vdW-DF-cx run on AgAuB2C2 in P-3m1 finished: density of electronic states g(E) within roughly 0.2 eV on either side of the Fermi level = 0.239 states/eV per atom